| Crystal | Space group | Case | Method | Distance from the In atom to its nearest neighbour, O (charge +1) [Å] | Displacement of the In atom from the lattice site (charge +1) [Å] | Distance from the In atom to its nearest neighbour, O (charge 0) [Å] | Displacement of the In atom from the lattice site (charge 0) [Å] | Distance from the In atom to its nearest neighbour, O (charge -1) [Å] | Displacement of the In atom from the lattice site (charge -1) [Å] |
|---|---|---|---|---|---|---|---|---|---|
| ZnMgO2 | Pmc21, No. 26 | substitutional In impurity at the Mg site (In_Mg), an ordered alloy | DD-RSH-CAM | 2.03 | 0.03 | 2.08 | 0.01 | 2.19 | 0.09 |